Simulation summary

| Crystal | Space group | Case | Theory | Result |
|---|---|---|---|---|
| hexagonal barium titanium oxide | - | (0001) biaxial strain, ε = -3% | rigid-ion Morse (force field) | energy relative to the unstrained cell 25.70 meV/atom; mean in-plane stress, positive in tension -10.92 GPa |
| Sr₂RuO₂S₂ | Imm2 | (001) biaxial strain, ε = +2% | r2SCAN meta-GGA | energy relative to the unstrained cell 8.663 meV/atom; mean in-plane stress, positive in tension 3.715 GPa |
| ordered Ga₀.₇₅Al₀.₂₅P₀.₅As₀.₅ | Pm | (001) biaxial strain, ε = -1.6% | DFT (PBE) | energy relative to the unstrained cell 5.778 meV/atom; mean in-plane stress, positive in tension -2.564 GPa |
| WMoO6 | P4/n | +2.4% biaxial strain in the (001) plane, other dimensions held | PET-MAD-S 1.6 (machine-learned potential) | energy relative to the unstrained cell 7.399 meV/atom; mean in-plane stress, positive in tension 3.037 GPa |
| SrNi₂As₂ | I4/mmm | (001) biaxial strain, ε = +1.2% | MACE-MPA-0 (machine-learned potential) | energy relative to the unstrained cell 1.723 meV/atom; mean in-plane stress, positive in tension 1.292 GPa |
| WSeTe | P6̄m2 | (0001) biaxial strain, ε = -0.75% | PBE+D3(BJ) | energy relative to the unstrained cell 1.614 meV/atom; mean in-plane stress, positive in tension -1.560 GPa |
| Au₃Ag₃Sn₂ | Amm2 | (001) biaxial strain, ε = -3.6% | MACE-MPA-0 (machine-learned potential) | energy relative to the unstrained cell 9.406 meV/atom; mean in-plane stress, positive in tension -2.162 GPa |
| ordered GeS₀.₅Se₁.₅ | C2 | (001) biaxial strain, ε = +2.4% | r2SCAN meta-GGA | energy relative to the unstrained cell 3.613 meV/atom; mean in-plane stress, positive in tension 0.945 GPa |
| aluminum arsenide | - | (110) biaxial strain, ε = -3% | PET-OMAD-S (machine-learned potential) | energy relative to the unstrained cell 18.20 meV/atom; mean in-plane stress, positive in tension -4.299 GPa |
| FeCoMnNi | Pmmm | ε = +2% along [100], all other strain components zero | MEAM (force field) | energy relative to the unstrained cell 3.542 meV/atom; uniaxial stress, positive in tension 4.840 GPa |
| magnesite (magnesium carbonate) | - | +3% (0001) biaxial strain, out-of-plane dimension fixed | DFT (PBE) | energy relative to the unstrained cell 14.52 meV/atom; mean in-plane stress, positive in tension 8.028 GPa |
| Li₂AgSb | Cmcm | (001) biaxial strain, ε = +0.8% | PET-MAD-S 1.6 (machine-learned potential) | energy relative to the unstrained cell 0.418 meV/atom; mean in-plane stress, positive in tension 0.407 GPa |
| ordered Sc₀.₅In₀.₅N | P4/mmm | ε = +3.6% along [110], all other strain components zero | DFT (PBEsol) | energy relative to the unstrained cell 14.17 meV/atom; uniaxial stress, positive in tension 9.833 GPa |
| Y3TlZnP4 | P-43m | -0.8% uniaxial strain along [111] | SevenNet-0 (machine-learned potential) | energy relative to the unstrained cell 0.064 meV/atom; uniaxial stress, positive in tension -0.100 GPa |
| CdZnTe2 | P3m1 | +0.75% uniaxial strain along [11-20] | bond-order (force field) | energy relative to the unstrained cell 0.312 meV/atom; uniaxial stress, positive in tension 0.401 GPa |
| orthorhombic iron disulphide | - | +2% (001) biaxial strain, out-of-plane dimension fixed | DFT (PBE) | energy relative to the unstrained cell 11.77 meV/atom; mean in-plane stress, positive in tension 6.816 GPa |